Simulation summary

ordered In<sub>0.5</sub>Ga<sub>0.5</sub>Se [Pmn2<sub>1</sub>, orthorhombic]; DFT-LDA; formation energy -0.46 eV/atom